{"compound": "orthorhombic ScNbGe2", "space_group": "Amm2, No. 38", "method": "PBE", "formation energy [eV per atom]": -0.4}